DFT results

Calculations on BaO6PV(100) surface (P2_1/c) with r²SCAN yield a specific surface energy of 0.55 J/m².

Calculations on Cu4STe5 (Pmmn) with r²SCAN yield a bulk modulus B0 of 60 GPa.

Calculations on AlBeF7Mg (Cmce) with HSE06 yield a net magnetization of 0.00 μ_B/atom.

With band alignment in G0W0 (on r2SCAN's bands), we obtain for BaBe4N4Sr(001) surface (I4/mcm) an ionization energy (G0W0) of 2.31 eV and a depth of the G0W0 conduction band minimum below the vacuum level at the most stable surface of -0.33 eV.

With r2SCANh, we obtain for Mg8Nb7O24(HCO3) (Pm) a calculated Eg of 4.24 eV.

With LDA, we obtain for Ni2ReTe6 (P-31m) a density of 8.77 g cm⁻³, an E_hull (compound itself excluded from the hull) of 163 meV atom⁻¹ and a density of states at the Fermi level of 0.54 per eV per atom.

Calculations on PbCl2-type barium chloride with r2SCAN+rVV10 yield a weighted surface energy γ̄ (Wulff shape) of 0.43 J/m², a Wulff area ratio A_{hkl}/A_total for the dominant form of 22 %, an equilibrium crystal shape (ECS) flatness of 1.08, an elongation of the equilibrium crystal shape of 1.03, a sphericity (Wulff construction) of 0.96 and an E_f of a 5 nm nanoparticle of -2.932 eV per atom.

With r²SCAN, we obtain for GdO28Sn3V7W (P1) (remark: the magnetic order is undecided) a maximum atomic magnetic moment μ_max of 6.84 Bohr magnetons, a net magnetization of 0.12 T and a ferromagnetic stabilization energy relative to the lowest competing magnetic order of 0.0 meV per magnetic atom.